When amorphous indium gallium zinc oxide (In:Ga:Zn = 2:2:1 in atomic ratio) with interstitial fluorine (mean of the values at the individual sites) is calculated with HSE06 (relaxed in HSE06) + transition-state theory with r²SCAN prefactors (remark: a learned potential made the glass; not checked against measurements; a lower hop is often missed; one hop doesn't show how mobile it is), the log10 of the F hopping rate in s⁻¹ over the lowest barrier, charge state -1, at 100 °C is 1.1, the log10 of the F hopping rate in s⁻¹ over the lowest barrier, charge state -1, at 250 °C is 4.4 and the log10 of the F hopping rate in s⁻¹ over the lowest barrier, charge state -1, at 400 °C is 6.2.

When an interstitial N₂ molecule in a-InZnO with In:Zn = 1:3 (mean across sites adjacent to voids) is calculated with HSE06 (relaxed in HSE06) + transition-state theory with r²SCAN prefactors (remark: a learned potential made the glass; not checked against measurements; a lower hop is often missed; one hop doesn't show how mobile it is), the log10 k for the minimum-barrier hop of N₂ to a new site (k in s⁻¹), q = 0, at 100 °C is -6.7, the log10 k for the minimum-barrier hop of N₂ to a new site (k in s⁻¹), q = 0, at 250 °C is -1.0 and the log10 k for the minimum-barrier hop of N₂ to a new site (k in s⁻¹), q = 0, at 400 °C is 2.1.

When the F-for-O substitution in amorphous In-Zn oxide with 5 In to every 1 Zn (mean of the values at the individual sites) is calculated with HSE06 + transition-state theory with r²SCAN prefactors (remark: a learned potential made the glass; not checked against measurements; a lower hop is often missed; one hop doesn't show how mobile it is), the log10 of the F hopping rate in s⁻¹ over the lowest barrier, charge state +1, at 100 °C is -8.4, the log10 of the F hopping rate in s⁻¹ over the lowest barrier, charge state +1, at 250 °C is -2.4 and the log10 of the F hopping rate in s⁻¹ over the lowest barrier, charge state +1, at 400 °C is 0.9.

We ran HSE06 (relaxed in HSE06) + transition-state theory with r²SCAN prefactors on amorphous indium gallium zinc oxide (In:Ga:Zn = 2:3:1 in atomic ratio) with interstitial oxygen (mean of the values at the individual sites) (remark: a learned potential made the glass; not checked against measurements; it may sooner change its charge at some sites; a lower hop is often missed) and found that its log10 k_hop for the excess oxide ion by its lowest-barrier hop, k in s⁻¹, q = -2, 100 °C is 1.4, its log10 k_hop for the excess oxide ion by its lowest-barrier hop, k in s⁻¹, q = -2, 250 °C is 4.6 and its log10 k_hop for the excess oxide ion by its lowest-barrier hop, k in s⁻¹, q = -2, 400 °C is 6.5.